Simulation summary

crystal & system & method & remark & reactive adsorption energy from the gas (negative if exothermic) [eV] \\
\hline
SiH3(NMe2) adsorbed on bare Cu(110) & coverage 0.93 per nm², reacted: split into SiC2H8N (on Cu) and H (on Cu), 1 Si-H bond opened & vdW-DF2 & the same calculation in r2SCAN+rVV10 missed its lab check; other products may be lower & -0.51 \\
Ta(NtBu)(NEt2)3 adsorbed on Ge(100)-(2×1), with one OH and one H on each dimer, and every OH on the same side of the row & coverage 0.39 per nm², reacted: TaC16H40N4 (with H from the surface, on O) & HSE06-D3//r²SCAN+rVV10 & not checked against measurements; other products may be lower & -1.88 \\
atomic N adsorbed on GaN(10-10), with one NH2 on each top Ga and one H on each top N & coverage 1.01 per nm², reacted: N2H2 (with NH2 from the surface, on Ga) & HSE06-D3//r²SCAN+rVV10 & not checked against measurements; other products may be lower & -2.69 \\
adsorption of MoF₆ on bare hexagonal La₂O₃(0001) & coverage 0.83 per nm², reacted: split into MoOF5 (with O from the surface, on La) and F (on La), 1 Mo-F bond opened & ωB97M-V//r²SCAN+rVV10 & not checked against measurements; other products may be lower & -4.30 \\
SiHCl₃ adsorbed at a hydroxylated β-Ga₂O₃(010) surface with 5.8 singly coordinated and 5.8 bridging OH per nm² & coverage 0.73 per nm², reacted: split into SiHCl2 (on O) and Cl (on Ga), 1 Si-Cl bond opened & ωB97M-V//r²SCAN+rVV10 & not checked against measurements; other products may be lower & -1.56 \\
BCl₃ adsorbate on a clean amorphous HfO₂ substrate & coverage 0.84 per nm², reacted: split into BCl2 (on Hf and O) and Cl (on Hf), 1 B-Cl bond opened & r²SCAN+rVV10 & not checked against measurements; one small patch, and a learned potential made the glass; other products may be lower & -3.41 \\
HCOOH adsorbate on the Ti-terminated face of bare TiN(111) & coverage 1.08 per nm², reacted: split into OH (on Ti) and CHO (on Ti), 1 C-O bond opened & vdW-DF2 & the same calculation in r2SCAN+rVV10 missed its lab check; other products may be lower & -5.67 \\
BCl3 adsorbed on bare diamond(100), with symmetric dimers (2×1) & coverage 0.99 per nm², reacted: split into BCl2 (on C) and Cl (on C), 1 B-Cl bond opened & HSE06-D3//r²SCAN+rVV10 & the same calculation in r2SCAN+rVV10 missed its lab check; other products may be lower & -2.87 \\
acetylacetone (enol) adsorbed on fluorinated bixbyite Y2O3(111), with 9.3 F per nm² & coverage 0.52 per nm², reacted: split into C5H7O2 (on Y) and H (on O), 1 O-H bond opened & r²SCAN+rVV10 & not checked against measurements; one of several forms of this termination; other products may be lower & -1.69 \\
SiMeCl3 adsorbed on bare monoclinic ZrO2(-111) & coverage 0.75 per nm², reacted: split into SiCH3Cl2 (on O and Zr) and Cl (on Zr), 1 Si-Cl bond opened & HSE06-D3//r²SCAN+rVV10 & not checked against measurements; other products may be lower & -3.16 \\
O₃ on β-Si₃N₄(0001) (6.0 Cl/nm², 6.0 NH/nm²) & coverage 0.67 per nm², reacted: O3Cl (with Cl from the surface, on Si) & HSE06-D3//r²SCAN+rVV10 & not checked against measurements; other products may be lower & -0.39 \\
SiH₂Cl₂ on hydroxyl-covered α-Al₂O₃ (0001) with μ1-OH and bridging OH densities of 5.1 and 5.1 nm⁻², respectively & coverage 0.73 per nm², reacted: split into SiOH3Cl (with OH from the surface, unbound) and Cl (on Al), 1 Si-Cl bond opened & r²SCAN+rVV10 & not checked against measurements; other products may be lower & -1.27 \\
trimethyl gallium adsorbed on the bare (110) facet of GaSb & coverage 0.63 per nm², reacted: split into GaC2H6 (on Sb) and CH3 (on Ga), 1 Ga-C bond opened & RPBE-D3//r²SCAN+rVV10 & the same calculation in r2SCAN+rVV10 missed its lab check; other products may be lower & -1.00 \\
CF3 adsorbed on hydroxylated anatase TiO2(001), with 4.7 terminal OH per nm² & coverage 0.78 per nm², reacted: split into COF2 (with O from the surface, unbound) and F (on Ti), 1 C-F bond opened & HSE06-D3//r²SCAN+rVV10 & not checked against measurements; electrons probably enter the slab's conduction band, so it's sensitive to the cell and method; the real surface's reconstruction is left out; other products may be lower & -2.02 \\
NF₃ adsorbed on hydroxylated wurtzite ZnO(0001) with 5.6 bridging OH per nm² & coverage 0.92 per nm², reacted: split into NO (with O from the surface, on O) and 3 × F (on Zn), 3 F-N bonds opened & RPBE-D3//r²SCAN+rVV10 & not checked against measurements; the slab has an unscreened polarization field; other products may be lower & -5.76 \\
CF₂ on AlN(0001) with 75% of top Al sites capped by OH and 25% by H₂O & coverage 1.00 per nm², reacted: CHF2 (with H from the surface, on O) & ωB97M-V//r²SCAN+rVV10 & not checked against measurements; the slab has an unscreened polarization field; the surface is metastable, as it has a lower form; other products may be lower & -2.92 \\
SiMe4 adsorbed on fluorinated rutile SnO2(110), with 4.7 terminal F and 4.7 bridging F per nm² & coverage 0.78 per nm², reacted: split into SiC2H6 (on F) and C2H6 (unbound), 2 Si-C bonds opened and 1 C-C bond formed & rev-vdW-DF2//r²SCAN+rVV10 & not checked against measurements; electrons probably enter the slab's conduction band, so it's sensitive to the cell and method; depends on the slab's thickness; other products may be lower & -3.06 \\
acetylacetone (enol) adsorbed on bare tetragonal SrTiO3(001), SrO-ended & coverage 0.83 per nm², reacted: split into C5H7O2 (on Sr) and H (on O), 1 O-H bond opened & ωB97M-V//r²SCAN+rVV10 & the real surface's reconstruction is left out; other products may be lower & -2.63 \\
O₃ adsorbed on GaAs(110) with one OH on each top Ga and one H on each top As & coverage 0.74 per nm², reacted: O3H (with H from the surface, on As) & HSE06-D3//r²SCAN+rVV10 & not checked against measurements; the surface is metastable, as it has a lower form; other products may be lower & -2.22 \\
hexafluoroacetylacetone (enol) adsorbed on Si(100)-(2×1), with one F on each dimer atom & coverage 0.85 per nm², reacted: 1 of its O on 1 Si, 1 of its C on 1 Si, inserted into a surface bond, and in the adsorbate 1 O-H bond opened and 1 O-H bond formed, and in the surface 1 Si-Si bond opened & RPBE-D3//r²SCAN+rVV10 & not checked against measurements; other products may be lower & -0.69 \\
AsH3 adsorbed on bare Si0.5Ge0.5(100), with buckled dimers (p(2×2)) & coverage 0.82 per nm², reacted: split into AsH2 (on Si) and H (on Si), 1 As-H bond opened & ωB97M-V//r²SCAN+rVV10 & the same calculation in r2SCAN+rVV10 missed its lab check; one random arrangement of the alloy; other products may be lower & -1.97 \\